formula, symmetry, method, result
Ba2AgTeO6, I4/m, r2SCAN and HSE06, static dielectric constant ε0 17.8
CdZn₂S₃, #9, r2SCAN, elastic modulus c44 24.6 GPa; elastic modulus c55 23.6 GPa; elastic modulus c66 31.9 GPa; elastic modulus c15 11.5 GPa; elastic modulus c25 -10.5 GPa; elastic modulus c35 0.3 GPa